CaIrO3(0001) surface (R-3, no. 148), 9.7 Å slab / DFT-PBEsol / net magnetic moment μ: 0.2 μ_B/atom